formula, space group, system, method, remark, substitution energy E_sub [eV]
CaV₃Sb₄, "Fmmm, #69", "Nb(V) defect (site 1 of 2), 1 in 12", DFT (PBEsol), -, 0.0
Nb₂Pd₄InGa, "Pmmm, #47", "Zn(Pd) defect, 1 in 16", MACE-MPA-0 (machine-learned potential), -, 0.8
CaLaPdCu, F-43m, "Ba substituting for La, 1 in 8", r²SCAN+SOC, doubtful, 0.8
MgHgO₂, "R3̄m, #166", "Cu(Mg) defect, 1 in 13", DFT-LDA, doubtful: it includes the strain energy of another functional's geometry, 5.3